r2SCAN gives LiThCu4 [No. 186] a shear elastic modulus of 39 GPa and a Young's modulus of elasticity of 105 GPa. r2SCAN predicts that Sn2NbO4 [No. 84] has a shear elastic modulus of 21 GPa and a Young's modulus of elasticity of 57 GPa. r2SCAN+rVV10 predicts that Ba2AuO3 [No. 12] has a shear elastic modulus of 34 GPa and a Young's modulus of elasticity of 89 GPa. r2SCAN predicts that NbAl [Cmmm] has a shear elastic modulus of 76 GPa and a Young's modulus of elasticity of 196 GPa. r2SCAN predicts that V12Co8ZnSi3 [No. 166] has a shear elastic modulus of 90 GPa and a Young's modulus of elasticity of 236 GPa. r2SCAN gives Mn3B [No. 86] a shear elastic modulus of 119 GPa and a Young's modulus of elasticity of 278 GPa. r2SCAN predicts that Y2CoOs3Si4 [No. 134] has a shear elastic modulus of 95 GPa and a Young's modulus of elasticity of 240 GPa. r2SCAN gives ErMo15C8 [No. 1] a shear elastic modulus of 142 GPa and a Young's modulus of elasticity of 364 GPa.